Computed values

## Ni2Pd5Cu [I4/mmm, no. 139]
r2SCAN meta-GGA results
net spin moment: 0.00 μB per atom

## La3Ni3Ir [Cmcm, no. 63]
r2SCAN meta-GGA results
⟨ε2^inter⟩ (800–2500 nm): 39